{"compound": "Pca2_1 HfO₂ (011) slab in vacuum (8 cation layers)", "system": "c as the polar axis, 3 surface oxygen exchanged one-for-one for NH on each side per 37 Å² cell", "method": "r2SCAN+rVV10", "remark": "not checked against measurements; includes the effect of the field from its faces' net charge; it may have no barrier to the lower form; only metastable", "excess stress per face along the cell's 5.22 Å edge (positive if tensile) [N/m]": 0.34}
{"compound": "Ge", "system": "substitutional Co atom, at the measured lattice, charge -2, spin 3/2, about Td symmetry, nucleus: Ge with 4 Ge at 2.44 to 2.46 Å, 10.11 Å from the atom with the most spin, mean of 12 alike", "method": "HSE06 hybrid DFT", "remark": "the isotropic part lacks core polarization", "principal ⁷³Ge hyperfine value (smallest in size) [MHz]": -0.81, "principal ⁷³Ge hyperfine value (middle in size) [MHz]": -0.83, "principal ⁷³Ge hyperfine value (largest in size) [MHz]": -0.94}
{"compound": "amorphous phase of GeS₂", "system": "one CH4 molecule, at rest in the lowest-energy site of one cell, centered 3.81 Å from the nearest atom of the pristine glass, shortest contact H–S 3.12 Å", "method": "r2SCAN+rVV10", "remark": "a learned potential made the glass", "harmonic wavenumber of the guest with the glass held still (highest mode) [cm-1]": 3120, "harmonic wavenumber of the guest with the glass held still (2nd highest mode) [cm-1]": 3120, "harmonic wavenumber of the guest with the glass held still (3rd highest mode) [cm-1]": 3110, "harmonic wavenumber of the guest with the glass held still (4th highest mode) [cm-1]": 2990, "harmonic wavenumber of the guest with the glass held still (5th highest mode) [cm-1]": 1540, "harmonic wavenumber of the guest with the glass held still (6th highest mode) [cm-1]": 1540}
{"compound": "Ga₂O₃ (amorphous)", "system": "O atom (bonded to 3 Ga; 2.75 Å from the defect) at interstitial H (charge +1; as a hydroxyl; nearest metals Ga at 2.4 Å, Ga at 2.7 Å, Ga at 3.1 Å, Ga at 3.3 Å and Ga at 3.3 Å)", "method": "LAK on r2SCAN geometries", "remark": "such values missed their lab check; a learned potential made the glass", "quadrupole coupling C_Q of ¹⁷O [MHz]": 5.77}
{"compound": "amorphous In-Ga-Zn oxide (In:Ga:Zn = 4:1:1)", "system": "O atom (bonded to 2 In and 2 Zn; 3.73 Å from the defect) at an O vacancy holding two H (charge +2; as one H on metal and a hydroxyl; the missing O was bonded to 4 In; nearest metals In at 2.1 Å, In at 2.3 Å, In at 2.5 Å, In at 2.6 Å and Ga at 3.3 Å)", "method": "r2SCAN meta-GGA", "remark": "such values missed their lab check; a learned potential made the glass", "quadrupole coupling C_Q of ¹⁷O [MHz]": 2.91, "field-gradient asymmetry η": 0.37}
{"compound": "aqueous-phase oxidation of the Ge-H bond in the Ge(GeH₃)₂(OH)-H cluster model of Ge by the HO₂⁻ anion", "system": "single-step oxidation in 1 M etchant, 3 extra water molecules treated explicitly", "method": "LC-ωPBE-D3(BJ)/SMD//B3LYP-D4", "remark": "this method missed its lab check; ωB97M-V's barriers for Ge and SiGe are far above those from measured etch rates", "log10 of the Eyring rate per bond in s⁻¹ (25 °C, 1 mol/L of etchant)": -11.9}
{"compound": "clean (0001)-oriented ruthenium surface", "system": "one impact of a neutral 75 eV Ar atom, θi = 0° from the normal, aim point 0.1 Å off the topmost Ru, impact parameter b = 0.10 Å (top Ru) and 1.48 Å (Ru, 2.0 Å deep), T_slab = 0 K, depth = 0 at the topmost host atom, positive downward", "method": "r2SCAN molecular dynamics", "remark": "one trajectory, not a mean", "gain in potential energy (at 0.7 fs) [eV]": -0.03, "gain in potential energy (at 4.1 fs) [eV]": -0.04, "gain in potential energy (at 7.5 fs) [eV]": 0.07, "gain in potential energy (at 10.9 fs) [eV]": 1.12, "gain in potential energy (at 14.5 fs) [eV]": 14.87, "gain in potential energy (at 17.8 fs) [eV]": 55.28}
{"compound": "reactant complex of the gas-phase silylation Sc(N(CH3)2)3 + Si2H6 → Sc(N(CH3)2)2(SiH3) + SiH3N(CH3)2", "system": "in the singlet electronic state", "method": "ωB97X-D3(BJ)", "entropy at 298 K and 1 bar relative to the separated reactants [J/(mol K)]": -160.7, "Sc-H distance (additional bond between the two reactants) [Å]": 2.15, "Sc-H Mayer bond order (additional bond between the two reactants)": 0.18, "total Hirshfeld charge on the first reactant's atoms [e]": -0.12}
{"compound": "clean ZrN(100)", "system": "ordered monolayer of the phosphonic acid C12H27O3P (R-PO(OH)2 → RPO3H* + ½ H2, R = dodecyl), molecular coverage 3.82 nm⁻², 2 per periodic cell", "method": "rev-vdW-DF2", "remark": "this kind of calculation missed its lab check; such changes were mostly too negative", "change in work function on coating [eV]": 0.24}
{"compound": "N vacancy near the interface of Si₃N₄ on polar Al₀.₂₅Ga₀.₇₅N surfaces", "system": "5.9 Å into Al₀.₂₅Ga₀.₇₅N from interface 2, N-face Al₀.₂₅Ga₀.₇₅N (0001̄) / Si₃N₄, mixed 2 Al, 2 Ga coordination", "method": "r2SCAN meta-GGA", "remark": "one site in one model; the same calculation in HSE06 missed its lab check", "transition level above valence band of Al0.25Ga0.75N (+1/0) [eV]": 2.73}
{"compound": "MgAl2O4 spinel", "space_group": "Fd-3m", "system": "Pb on Mg's site", "method": "r2SCAN meta-GGA", "unpaired electrons (charge +2)": 0.0, "unpaired electrons (charge +1)": 1, "unpaired electrons (charge 0)": 0.0, "local moment on the Pb atom (charge +1, in its PAW sphere) [μB]": 0.22}
{"compound": "the reaction SiBrI* → SiI* + Br* on Si-terminated HfSi(210) (axes b < c < a)", "method": "harmonic transition-state theory on optB88-vdW//rev-vdW-DF2", "remark": "the same calculation in rev-vdW-DF2 missed its lab check on barriers", "log10 of the forward rate constant in s⁻¹ (200 °C)": 11.8, "log10 of the forward rate constant in s⁻¹ (300 °C)": 12.0, "log10 of the forward rate constant in s⁻¹ (400 °C)": 12.1, "log10 of the backward rate constant in s⁻¹ (300 °C, per site at unit coverages)": 10.0}
{"compound": "individual H adatom on a bare (100)-oriented cubic TaN substrate with structural distortion", "method": "RPBE", "remark": "not checked against measurements; a soft, vacancy-free slab, unlike the real crystal", "adsorption energy from the free atom (negative if bound) [eV]": -2.653}
{"compound": "layered perovskite Sr₅Ti₄O₁₃ (Ruddlesden-Popper type) with Ca occupying 4 of the Sr sites in every 2 formula units", "system": "lowest in energy of the arrangements tried, cell shape and volume relaxed, space group C2221", "method": "r2SCAN+rVV10", "remark": "not checked against measurements", "mean bond length of Ca [Å]": 2.445, "shortest bond of Ca [Å]": 2.245, "effective coordination number of Ca": 6.8, "largest displacement of Ca from its ideal site [Å]": 0.15, "mean bond length of Sr [Å]": 2.729, "shortest bond of Sr [Å]": 2.590}
{"compound": "gaseous Mg(NEtMe)2", "system": "name: bis(ethylmethylamido)magnesium", "method": "binary-encounter-Bethe (BEB) theory on G0W0 levels//ωB97X-D3(BJ)", "remark": "not checked against measurements", "electron-impact ionization rate coefficient (Maxwellian electrons, kT = 2 eV) [m³/s]": 1.4e-15, "electron-impact ionization rate coefficient (Maxwellian electrons, kT = 3 eV) [m³/s]": 8.1e-15, "electron-impact ionization rate coefficient (Maxwellian electrons, kT = 5 eV) [m³/s]": 4.3e-14, "electron-impact ionization rate coefficient (Maxwellian electrons, kT = 10 eV) [m³/s]": 2e-13}
{"compound": "amorphous SiO₂ bearing 1.4 free OH groups per nm²", "system": "ligand transfer O* + BBr3 → O-BBr2* + Br*, which hands Br to a top Si atom (originally bonded to 4 O), surface area of 1.45 nm² per cell", "method": "r2SCAN+rVV10", "remark": "not checked against measurements; one patch of a glass that a learned potential made; the site is in a strained three-membered ring; the surface is metastable, as it has a lower form", "activation barrier (from the adsorbed state) [eV]": 0.29, "transition-state energy (relative to the separated reactants) [eV]": -0.23, "reverse barrier [eV]": 1.75, "overall barrier (largest rise from any state to a later one) [eV]": 0.29}
{"compound": "wurtzite GaN", "space_group": "P63mc", "system": "S on N's site next to a vacancy of Ga, charge +1, spin 3/2, about C3v symmetry, nucleus: Ga with 4 N at 1.93 to 1.94 Å, 1.94 Å from the atom with the most spin, mean of 3 alike", "method": "HSE06 hybrid DFT", "remark": "the ground state is unsure; the isotropic part lacks core polarization", "isotropic ⁶⁹Ga hyperfine coupling a [MHz]": -32.6, "axial ⁶⁹Ga hyperfine coupling b (A∥ = a + 2b) [MHz]": 1.29}
{"compound": "orthorhombic SrBi₂Ta₂O₉", "space_group": "#36", "system": "Ru-on-Bi substitution", "method": "HSE06 hybrid DFT", "remark": "a charge may not be stable; the carriers may be the host's own", "highest stable charge [e]": 5}
{"compound": "a-In-Ga-O (cation ratio In:Ga = 2:1)", "system": "In atom (bonded to 6 O at 2.03 to 2.28 Å), defect-free, melt-quenched sample 8", "method": "r2SCAN with semicore states", "remark": "such values missed their lab check, which had only other elements; a learned potential made the glass", "quadrupole coupling C_Q of ¹¹⁵In [MHz]": -248}
{"compound": "SnSSe (Se-Sn-S upward) on HfSe₂, AbC CaB stacked heterobilayer", "system": "stacking notation starts at the bottom, capitals mark anions, common in-plane lattice imposed on the layers", "method": "rev-vdW-DF2", "remark": "not checked against measurements; sensitive to the choice of valence shells", "energy relative to AbC AbC stacking [meV per unit cell]": 82.06, "interlayer spacing between the facing atomic planes [Å]": 3.665}
{"compound": "tetragonal NbAl₃", "space_group": "#139", "system": "vacancy-mediated La diffusion, replacing aluminum, with an aluminum-site vacancy as its partner", "method": "r2SCAN meta-GGA", "Bader charge of La (in the lowest state) [e]": 0.75, "magnetic moment of La (in the lowest state) [μB]": 0, "relaxation volume (in the lowest state) [Å³]": 11.8, "shortest La-Nb distance (in the lowest state) [Å]": 2.70, "shortest La-Al distance (in the lowest state) [Å]": 2.92}
{"compound": "amorphous oxide with a metal composition of In:Ga:Zn = 2:3:1", "system": "O atom (bonded to 1 In and 2 Ga; 3.31 Å from the defect) at interstitial H (charge -1; as a hydroxyl; nearest metals In at 2.3 Å, Ga at 2.5 Å, Ga at 2.6 Å, Ga at 2.7 Å and Zn at 3.0 Å)", "method": "HSE06 on r2SCAN geometries", "remark": "such values missed their lab check; a learned potential made the glass; metals trap two of the electrons, and in HSE06 such forms are almost never as stable as charge +1; includes a lasting rearrangement of the glass", "quadrupole coupling C_Q of ¹⁷O [MHz]": 5.99}
{"compound": "AlN", "system": "Sb-on-N substitution, charge -1, spin 1/2, about Cs symmetry, nucleus: Al with 4 N at 1.90 to 1.94 Å, 3.24 Å from the atom with the most spin", "method": "DD-PBE0 on HSE06 geometries", "quadrupole coupling eQVzz/h of ²⁷Al [MHz]": 4.60, "net spin on the atom (in its Voronoi cell) [electrons]": 0.010}
{"compound": "ZrCl₄/diamond(100)-2×1 (bare, symmetric dimers)", "system": "undissociated, 0.99 molecules/nm²", "method": "r2SCAN+rVV10", "remark": "partly dissociated, with a bond stretched by over 18%", "net Bader charge on the adsorbate [e]": 0.37, "vacuum level shift on adsorption [eV]": -0.02}
{"compound": "isolated Ti adatom at the A-type step (square microfacet) of Ir(111)", "method": "RPBE", "energy at the step's foot relative to the terrace [eV]": -1.058}
{"compound": "amorphous InGaZnO4", "system": "reaction Zn-O + CH3OH → Zn-OCH3 + H-O of one molecule with one Zn-O bond, at one 1.97 Å bond picked for a low transition state, with the attacked Zn bonded to 4 O, and the leaving O to 2 Zn and 2 In at angles of 84°, 113° and 166° to the bond", "method": "PBE0-D3(BJ) on r2SCAN+rVV10 geometries", "remark": "barely checked against measurements; a learned potential made the glass; other bonds change too; probably about 0.2 eV too low, to judge by coupled cluster on molecules; the search is unsure in glasses with a metal; the highest of 2 saddles; a higher saddle may lie on the way", "transition-state energy (relative to the free gas and the empty glass) [eV]": 0.95}
{"compound": "amorphous Ga-Zn oxide (Ga:Zn = 2:1)", "system": "O atom (bonded to 3 Ga; 3.52 Å from the defect) at an O vacancy (charge +2; the missing O was bonded to 2 Ga and 1 Zn; nearest metals Ga at 1.9 Å, Ga at 2.1 Å, Zn at 2.5 Å, Ga at 3.4 Å and Ga at 3.5 Å)", "method": "r2SCAN meta-GGA", "remark": "not checked against measurements; a learned potential made the glass; without the cell's charged background, about 0.2 eV higher per unit of positive charge; with the core hole its sign may differ", "initial-state O 1s binding-energy shift (relative to its element's mean in the defect-free film) [eV]": 0.57, "initial-state O 1s binding-energy shift (relative to the same atom without the defect) [eV]": -0.17}
{"compound": "(0001) face of beta-Si₃N₄ carrying 6.0 NH₂ and 6.0 NH groups per square nanometer", "system": "etch step (*N)2(*NH)Si(CF3) + H2O(g) → (*N)2(*NH)Si(OH) + CHF3(g) (H2O replacing CF3), simulation cell of 1.50 nm²", "method": "rev-vdW-DF2//r2SCAN+rVV10", "remark": "not checked against measurements", "adsorption energy before reaction (negative if bound) [eV]": -0.45, "reaction energy (from the separated reactants to the separated products) [eV]": -1.42}
{"compound": "Ag diffusion along the coincidence interface of Cu(111) with β-Si3N4(0001)", "system": "matched at 9:1 surface cells, rotated by 0°, Si3N4 strained by -0.3% and -0.3%", "method": "DFT (PBEsol)", "remark": "the same calculation in r2SCAN missed its lab check; an idealized interface", "migration barrier of the pair of substitutional Ag and a vacancy on Cu sites (along [-101]) [eV]": 1.15, "migration barrier of the pair of substitutional Ag and a vacancy on Cu sites (along [1-21]) [eV]": 1.15}
{"compound": "gaseous ZrCl(OMe)3", "system": "name: chlorotrimethoxozirconium", "method": "G0W0@ωB97X-D3(BJ)//ωB97X-D3(BJ)", "remark": "not checked against measurements", "binding energy of occupied level 1 (counted from the highest, with levels of like energy grouped) [eV]": 10.5, "binding energy of occupied level 2 (counted from the highest, with levels of like energy grouped) [eV]": 10.6, "binding energy of occupied level 3 (counted from the highest, with levels of like energy grouped) [eV]": 11.0, "binding energy of occupied level 4 (counted from the highest, with levels of like energy grouped) [eV]": 11.2, "binding energy of occupied level 5 (counted from the highest, with levels of like energy grouped) [eV]": 11.7, "binding energy of occupied level 6 (counted from the highest, with levels of like energy grouped) [eV]": 12.1}
{"compound": "the gas-phase ligand exchange RhCl3 + Al(N(CH3)2)3 → Rh(N(CH3)2)Cl2 + Al(N(CH3)2)2Cl", "method": "ωB97M-V//ωB97X-D3(BJ)", "remark": "not checked against measurements; a ground state's spin is unsure", "reaction enthalpy at 298 K [kJ/mol]": -126.2, "Gibbs energy of reaction at 100 °C and 1 bar [kJ/mol]": -140.4, "Gibbs energy of reaction at 200 °C and 1 bar [kJ/mol]": -143.9, "Gibbs energy of reaction at 300 °C and 1 bar [kJ/mol]": -147.4, "Gibbs energy of reaction at 400 °C and 1 bar [kJ/mol]": -150.9}
{"compound": "a free-standing (11-20) film of 8 cation layers cut from hexagonal (P-3m1) La2O3", "system": "indexed on a 3.9 × 3.9 × 6.1 Å cell, with 4 H2O taken up on each face per 41 Å² cell", "method": "r2SCAN+rVV10", "remark": "not checked against measurements; some molecules are loosely bound and turn easily; sensitive to the arrangement of H", "change from the bulk in the spacing between cation layers 7 and 8 (counted from the face with the higher vacuum level) [%]": 3.8}